First-principles data

decomposition SiClCH2CHCH2* → SiCH2CHCH2* + Cl* over MnP-structured RhSi (011), Si termination, axes b < a < c by RPBE//rev-vdW-DF2 => forward barrier Ea,fwd, referenced to the adsorbed reactant 0.09 eV
tetragonal BaTiO3 [P4mm], Y on Ti's site, in the growth that favours it most, with chemical potentials relative to the elements of -8.18 eV for Y and -8.88 eV for Ti by r²SCAN with HSE06 band edges + a polaron self-interaction correction (remark: the perfect host is probably unstable at 0 K; not checked against measurements) => defect formation energy at the valence band maximum (q = 0) 1.55 eV